First-principles data

According to PET-OMAD-S (machine-learned potential), GaSc3N4 (Pmmm, no. 47) has a GH of 140.5 GPa, a VRH-averaged elastic modulus E of 341.7 GPa, a Voigt-Reuss-Hill Poisson ratio ν_VRH of 0.216, a vL (polycrystal) of 8.779 km/s, a transverse acoustic velocity vT in polycrystalline form of 5.285 km/s and a Debye characteristic temperature from elastic data of 788.4 K.
At the PET-OMAD-S (machine-learned potential) level, TaNb5 (C2/m, no. 12) shows a GH of 21.83 GPa, a VRH-averaged elastic modulus E of 62.51 GPa, a Voigt-Reuss-Hill Poisson ratio ν_VRH of 0.431, a vL (polycrystal) of 4.218 km/s, a transverse acoustic velocity vT in polycrystalline form of 1.465 km/s and a Debye characteristic temperature from elastic data of 190.8 K.